First-principles data

Compound, Space group, System, Method, Remark, Result
Co₂TeO₃Cl₂, -, atomically thin sheet, r2SCAN-L, -, calculated largest energy gap near the Fermi level 0.472 eV; calculated gap between the highest occupied and lowest unoccupied levels 0.472 eV
Ti₂NbC, -, "(100) slab, about 10 Å thick (on the ordered crystal's own axes), with Al for the outermost Ti", HSE12s, -, calculated band gap 0.0 eV
TaCo2NiSi5, P3m1, "(11-20) surface, 7.6 Å film", DFT-r2SCAN, doubtful: it includes the strain energy of another functional's geometry, surface energy γ 2.1 J/m2
Ag2AlBSe4, I-4, "(100) surface, 8.6 Å film", HSE03, -, calculated band gap 1.6 eV
Pt₆Ni₅Al, "C2/m, #12", "(100) slab, 12.9 Å film", HSE12, -, average DOS within approximately ±0.2 eV of the Fermi level 0.231 states/eV per atom; spin polarization near the Fermi level -7.21 %; largest local spin magnetic moment μ_spin 1.397 μ_B
BiSb₃Si₆S₁₈, "P3, #143", -, DFT-PBEsol, doubtful, hole effective mass (harmonic mean over directions) 1.501 m₀
RhCoP, "P4/nmm, #129", -, DFT-PBEsol, -, formation enthalpy -0.7 eV per atom
BaNiSi, "Cmce, #64", "(001) slab, 3.8 Å film", DFT-PBEsol, -, calculated band gap 0.4 eV
NiAu4Sn10, R-3m, "(10-11) surface, 7.9 Å film", WC, -, average DOS within approximately ±0.2 eV of the Fermi level 0.464 states/eV per atom
Co₃PtPd₂, "P3m1, #156", -, DFT-PBEsol, -, K0 229 GPa
Sc2Pt7RhIn6, Pm, -, DFT-PBEsol, -, formation enthalpy -0.7 eV per atom
Pb₂SnS₃, -, "(100) slab, about 8 Å thick ({110} on the underlying cubic axes), with Zn for the outermost Pb", vdW-DF3-opt1, -, conduction band minimum below the vacuum level 4.5 eV
hafnium disulfide (HfS₂), "Fd3̄m, #227", -, PET-MAD-S 1.6 (machine-learned potential), -, volume per atom 23 A^3/atom
scandium monotelluride (ScTe), "P4/nmm, #129", "neutral native Te interstitial, 32-atom cell", DFT-HSE06, -, average DOS within approximately ±0.4 eV of the Fermi level 0.490 states/eV per atom
L21 TaCo₂Al, -, "Cu atom occupying an Al lattice site, 1 in 8", DFT-HSE06, -, substitution energy 2.8 eV
Ca2ZnO3, Cmc21, "(100) surface, 11.2 Å film", DFT-PBEsol, -, ionisation energy 3.3 eV
ditungsten boride (W₂B), "I4/mcm, #140", "Ni atom occupying a W lattice site, 1 in 16", DFT-HSE06, -, substitution energy 0.7 eV
EuCoO₃ perovskite, -, -, DFT-PBEsol, -, total magnetic moment per atom 1.2 μB/atom
Sr2CrTaO6, I4/m, -, AK13, not the ground state, largest local spin magnetic moment μ_spin 2.855 μ_B
Bi₂SSeI₂, "Pm, #6", "atomically thin sheet, 2 layers", r2SCAN+rVV10, -, effective mass of electrons 0.26 m₀
MgInCl₃, "Pm3̄m, #221", -, M06-2X, -, calculated largest energy gap near the Fermi level 6.183 eV; calculated gap between the highest occupied and lowest unoccupied levels 6.183 eV
ordered MoS₀.₇₅Se₀.₅Te₀.₇₅, "Pm, #6", "neutral interstitial O atom, 24-atom cell, from the pure elements", r2SCAN+rVV10, -, formation enthalpy 0.7 eV
PtCuZn₃, "C2/c, #15", -, DFT-HSE06, -, average DOS within approximately ±0.2 eV of the Fermi level 0.241 states/eV per atom
NbCu₂, "P6/mmm, #191", "Mo atom occupying a Nb lattice site, 1 in 12", DFT (LDA), -, average DOS within approximately ±0.4 eV of the Fermi level 0.394 states/eV per atom
BaAuZn₂Ga, "I4mm, #107", "Ca atom occupying a Ba lattice site, 1 in 5", HISS, -, average DOS within approximately ±0.4 eV of the Fermi level 0.369 states/eV per atom
Mg₂MnGaN₄, "Pmn2₁, #31", "(010) slab, 11.4 Å film", DFT-HSE06, -, total magnetic moment per atom 0.2 μB/atom
In₂TiF₆, "C2/m, #12", "(010) slab, 7.5 Å film", DFT-PBEsol, -, conduction band minimum below the vacuum level 4.3 eV
Nb₃Mo₅CN₇, "Pm, #6", "neutral vacant Mo site (site 1 of 5), 32-atom cell, from the pure elements", DFT-PBEsol, -, formation enthalpy 3.8 eV
Cs₂PbSn₂Te₄, "C2/m, #12", "(010) slab, 8.8 Å film", optPBE-vdW, -, conduction band minimum below the vacuum level 3.6 eV
FeRh4Si2, R-3m, -, DFT-HSE06, -, average DOS within approximately ±0.2 eV of the Fermi level 0.231 states/eV per atom; spin polarization near the Fermi level -17.08 %; largest local spin magnetic moment μ_spin 3.570 μ_B
ordered In₀.₅Al₀.₅P₀.₅Sb₀.₅, "P3m1, #156", "neutral antisite Sb on the In sublattice, 36-atom cell, from the pure elements", r2SCAN+SOC, doubtful: it includes the strain energy of another functional's geometry, formation enthalpy 1.6 eV
Sr2Bi2O5, P21/m, -, DFT-HSE06, -, calculated largest energy gap near the Fermi level 3.210 eV; calculated gap between the highest occupied and lowest unoccupied levels 3.210 eV